Mg-Y-Bi compound Mg3Y4Bi (R-3m) | HSE06 hybrid DFT | theoretical band gap 0.00 eV